DFT results

According to mBEEF, WCu<sub>7</sub> intermetallic [#225] (fixed WRh<sub>7</sub> cell) has a degree of spin polarisation around E<sub>F</sub> of 16.93 %.